Computed values

Compound & Space group & Case & Theory & Result \\
\hline
GeSiCSn & Pmn21 & +1.5% uniaxial strain along [100] & SevenNet-l3i5 (machine-learned potential) & energy relative to the unstrained cell 1.705 meV/atom; uniaxial stress, positive in tension 2.091 GPa \\
ordered TaW0.5Mo0.5Si4 & Cmm2 & (100) plane strained biaxially by -1% & MACE-MPA-0 (machine-learned potential) & energy relative to the unstrained cell 5.411 meV/atom; mean in-plane stress, positive in tension -6.346 GPa \\